{"compound": "gaseous tris(dimethylamino)(methyl)silane (SiMe(NMe2)3)", "system": "C atom (bonded to 3 H and Si), gas phase, single molecule", "method": "HSE06 ΔSCF on r²SCAN+rVV10 geometries", "core-level C 1s binding energy (from the vacuum level, calibrated to one measured line) [eV]": 289.52, "core-level C 1s binding-energy shift (relative to C bonded to 4 H in gaseous CH4) [eV]": -1.32}
{"compound": "cubic nickel monoaluminide", "space_group": "Pm-3m", "system": "tin diffusing by the vacancy mechanism, substitutional on the Al site, paired with V_Al", "method": "optB86b-vdW on r²SCAN geometries", "remark": "not checked against measurements; an upper bound; activation energies built on it missed their lab check", "migration barrier (in all three dimensions) [eV]": 2.04, "top of the highest hop in which the guest moves (above the lowest guest-vacancy pair) [eV]": 1.51}
{"compound": "Y,F-codoped polar orthorhombic HfO2 (Pca2₁) with Y on 12.5% of cation sites and F on 6.25% of anion sites", "system": "σ = 0, Hf28Y4O60F4 SQS (one configuration), monodomain, direction 1 = longest axis, direction 3 = +P defined from the fluorite structure", "method": "LDA", "remark": "not checked against measurements", "piezoelectric constant e33 [C/m²]": -1.23, "piezoelectric constant e31 [C/m²]": -0.86, "piezoelectric constant e32 [C/m²]": -1.11, "piezoelectric constant e15 [C/m²]": -0.07, "piezoelectric constant e24 [C/m²]": 0.67}
{"compound": "Ce-doped wurtzite Zn0.67Mg0.33O with Ce on 4.17% of cation sites and charge-compensating vacancies on 4.17% of cation sites", "system": "0 GPa, Zn28Mg16Ce2O48 quasirandom supercell, single configuration", "method": "PBEsol", "remark": "not checked against measurements", "electromechanical coupling kt² [%]": 10.6}